First-principles data

compound  space group  observed  theory  result
LiAs3O8  C2/m  -  r²SCAN+rVV10  density ρ 5.47 g/cm3; ΔE vs. competing phases 31 meV atom⁻¹; atomization energy per atom 4.24 eV/atom
KWO3  P63/mmc  -  DFT-r2SCAN  density ρ 6.94 g/cm3; ΔE vs. competing phases 57 meV atom⁻¹; atomization energy per atom 5.74 eV/atom; DOS at the Fermi level 0.18 per eV per atom
Pb7Hf3O20  P2/c  -  DFT-r2SCAN  density ρ 9.63 g/cm3; ΔE vs. competing phases 16 meV atom⁻¹; atomization energy per atom 4.99 eV/atom
divanadium pentoxide  P42/m  V2O5 (Pmmn): density = 3.32 g/cm³ (293 K)  r²SCAN+D4  density ρ 3.66 g/cm3; ΔE vs. competing phases 59 meV atom⁻¹
Na20Ag4Ge7TeSe28  P1  -  HSEsol  density ρ 4.07 g/cm3
LaBi10AuTa4O28  P1  -  DFT-r2SCAN  density ρ 9.18 g/cm3; ΔE vs. competing phases 33 meV atom⁻¹; atomization energy per atom 5.19 eV/atom
LaAc2GaN3  P21  -  DFT-r2SCAN  density ρ 8.37 g/cm3; ΔE vs. competing phases 21 meV atom⁻¹; atomization energy per atom 5.26 eV/atom
Ba2Pt(OH)2S2  C2/m  -  DFT-r2SCAN  density ρ 5.53 g/cm3; ΔE vs. competing phases 42 meV atom⁻¹; atomization energy per atom 4.59 eV/atom